HBr adsorbed on chlorinated α-Al2O3(0001), with 5.1 terminal Cl and 5.1 bridging OH per nm², coverage 0.73 per nm², intact | rev-vdW-DF2//r²SCAN+rVV10 (remark: not checked against measurements) | adsorption energy (negative if bound): -0.12 eV
CHCOH on Ir(100) | optB88-vdW//rev-vdW-DF2 (remark: the same calculation in rev-vdW-DF2 missed its lab check) | adsorption energy (negative if bound): -4.24 eV | formation energy (against CH4(g), H2O(g) and H2(g)): 1.19 eV
RuF5 adsorbed on Al/Ru-terminated RuAl(110) | RPBE//rev-vdW-DF2 (remark: the same calculation in rev-vdW-DF2 missed its lab check) | adsorption energy (negative if bound): -3.82 eV | formation energy (against Ru(s), HF(g) and H2(g)): 0.34 eV
Br-precovered (6.5 atoms/nm²) Si termination of tetragonal MoSi2(112) with one Cl adatom added, 1.24 nm² of surface per periodic cell | RPBE//rev-vdW-DF2 (remark: the same calculation in rev-vdW-DF2 missed its lab check on clean surfaces; the surface itself rearranges; the layer has a lower arrangement that the search missed) | adsorption energy (negative if bound): -2.42 eV | change in adsorption energy from the clean surface (positive if weaker): 1.03 eV
Ni(acac)2 adsorbed on Al/Ni-terminated NiAl(110) precovered with 3.0 C2H5 per nm², 1.64 nm² cell, acac: acetylacetonate | optB88-vdW//rev-vdW-DF2 (remark: the same calculation in rev-vdW-DF2 missed its lab check on clean surfaces) | adsorption energy (negative if bound): -2.34 eV | change in adsorption energy from the clean surface (positive if weaker): -0.31 eV
W(CO)6 on Cl-terminated Si(111), all top-layer Si dangling bonds capped by Cl, molecularly adsorbed at 0.87 per nm² | ωB97M-V//r²SCAN+rVV10 (remark: not checked against measurements) | adsorption energy (negative if bound): -0.36 eV
RuO4 over fluorinated c-In2O3(111) (bixbyite, 3.4 F_br per nm²), molecularly adsorbed at 0.56 per nm² | ωB97M-V//r²SCAN+rVV10 (remark: not checked against measurements) | adsorption energy (negative if bound): -0.81 eV
EtOH adsorbed on fluorinated rutile GeO2(110), with 5.6 terminal F and 5.6 bridging F per nm², molecularly adsorbed at 0.93 per nm² | RPBE-D3//r²SCAN+rVV10 (remark: not checked against measurements; the gap nearly closes, so it's sensitive to the cell and method; depends on the slab's thickness) | adsorption energy (negative if bound): -0.42 eV
atomic Cl adsorbed on Si-terminated tetragonal WSi2(112) precovered with 6.4 Br per nm², 1.24 nm² cell | r²SCAN+rVV10//rev-vdW-DF2 (remark: the same calculation in rev-vdW-DF2 missed its lab check on clean surfaces; the surface itself rearranges; the layer rearranges into a higher form than its reference, and a lower one may exist; the layer has a lower arrangement that the search missed) | adsorption energy (negative if bound): -3.30 eV | change in adsorption energy from the clean surface (positive if weaker): 0.63 eV
Al(CH3)3 adsorbate on the RhAl(110) slab with mixed Al–Rh termination and a pre-existing Cl adlayer of 5.9 atoms/nm², 1.01 nm² of surface per periodic cell | r²SCAN+rVV10//rev-vdW-DF2 (remark: the same calculation in rev-vdW-DF2 missed its lab check on clean surfaces; the layer rearranges into a higher form than its reference, and a lower one may exist) | adsorption energy (negative if bound): -1.16 eV | change in adsorption energy from the clean surface (positive if weaker): 0.51 eV
NH2 on a suspended single layer of MoSe2, molecularly adsorbed at 0.66 per nm² | r²SCAN+rVV10 (remark: not checked against measurements) | adsorption energy (negative if bound): -0.21 eV
EtSH adsorbed on GaN(10-10), with one F on each top Ga and one H on each top N, coverage 1.01 per nm², intact | HSE06-D3//r²SCAN+rVV10 (remark: not checked against measurements) | adsorption energy (negative if bound): -0.76 eV
Al(Me-amd)(CH3)2 adsorbed on Al/Cu-terminated θ-CuAl2(101), Me-amd: N,N'-dimethylacetamidinate | RPBE//rev-vdW-DF2 (remark: the same calculation in rev-vdW-DF2 missed its lab check) | adsorption energy (negative if bound): 0.14 eV | formation energy (against Al(s), CH4(g), NH3(g) and H2(g)): 5.78 eV
AlH3 adsorbed on the (10-11) facet of Ni2Al3 with Al as the terminating layer | r²SCAN+rVV10//rev-vdW-DF2 (remark: the same calculation in rev-vdW-DF2 missed its lab check) | adsorption energy (negative if bound): -2.67 eV | formation energy (against Al(s) and H2(g)): -1.12 eV
SiH4 adsorbed on the Si-terminated TaSi2(10-12) surface pre-covered by 15.7 F nm⁻², 1.53 nm² of surface per periodic cell | rev-vdW-DF2 (remark: this method missed its lab check on clean surfaces; the surface itself rearranges; the layer rearranges into a lower form than its reference; an adsorbed state may be short-lived; it may split as it lands; the layer has a lower arrangement that the search missed; the search may have missed a lower arrangement of the layer; may include a further rebuilding of the surface) | adsorption energy (negative if bound): -0.27 eV
HCOOH adsorbed on Rh(211) precovered with 1.7 acac per nm², 1.78 nm² cell, acac: acetylacetonate | RPBE//rev-vdW-DF2 (remark: the same calculation in rev-vdW-DF2 missed its lab check on clean surfaces) | adsorption energy (negative if bound): -0.19 eV
H2O2 on Co(0001) | r²SCAN+rVV10//rev-vdW-DF2 (remark: the same calculation in rev-vdW-DF2 missed its lab check; some starts fell apart, so it may be short-lived) | adsorption energy (negative if bound): -0.68 eV | formation energy (against H2O(g) and H2(g)): 2.95 eV
CHF3 adsorbed on germanium (100)-(2×1) with one OH and one H on every dimer, the OH groups lined up on the same side of the row, molecularly adsorbed at 0.78 per nm² | HSE06-D3//r²SCAN+rVV10 (remark: not checked against measurements) | adsorption energy (negative if bound): -0.30 eV
MoF6 on the unpassivated (10-10) face of wurtzite ZnO, molecularly adsorbed at 0.75 per nm² | rev-vdW-DF2//r²SCAN+rVV10 (remark: not checked against measurements; at best metastable, as a reacted form is lower in r2SCAN+rVV10; a bond of the surface opens) | adsorption energy (negative if bound): -1.72 eV
(CH3)2NNH2(ads) on CH2CHCHCH2-precovered Ru(0001) with a CH2CHCHCH2 areal density of 2.0 × 10^14 cm⁻², 1.02 nm² of surface per periodic cell | r²SCAN+rVV10//rev-vdW-DF2 (remark: the same calculation in rev-vdW-DF2 missed its lab check on clean surfaces) | adsorption energy (negative if bound): -1.35 eV | change in adsorption energy from the clean surface (positive if weaker): 0.72 eV
Sc(Me-amd)3 adsorbed on Al/Sc-terminated Al3Sc(111) precovered with 2.5 CH3CH(CH2)CH3 per nm², 2.03 nm² cell, Me-amd: N,N'-dimethylacetamidinate | RPBE//rev-vdW-DF2 (remark: the same calculation in rev-vdW-DF2 missed its lab check on clean surfaces) | adsorption energy (negative if bound): 2.57 eV | change in adsorption energy from the clean surface (positive if weaker): 2.33 eV
Mo(CH2CHCH2)Cp(CO)2 adsorbed on Mo(321) precovered with 1.8 CH2CHCH2 per nm², 1.67 nm² of surface per periodic cell | RPBE//rev-vdW-DF2 (remark: the same calculation in rev-vdW-DF2 missed its lab check on clean surfaces; the layer rearranges into a higher form than its reference, and a lower one may exist; an adsorbate's ring lies on the surface, and has nearly left its metal; the search may have missed a lower arrangement of the layer) | adsorption energy (negative if bound): -1.25 eV
Cl(ads) on NbSi2(10-12) (Si termination, CH3O precoverage 7.8 nm⁻²), 1.53 nm² of surface per periodic cell | RPBE//rev-vdW-DF2 (remark: the same calculation in rev-vdW-DF2 missed its lab check on clean surfaces; the surface itself rearranges; the layer rearranges into a higher form than its reference, and a lower one may exist) | adsorption energy (negative if bound): -2.19 eV | change in adsorption energy from the clean surface (positive if weaker): 1.03 eV
Cl2 adsorbed on bare bixbyite Y2O3(111), coverage 0.52 per nm², intact | rev-vdW-DF2//r²SCAN+rVV10 (remark: not checked against measurements; at best metastable, as a reacted form is lower in r2SCAN+rVV10) | adsorption energy (negative if bound): -0.96 eV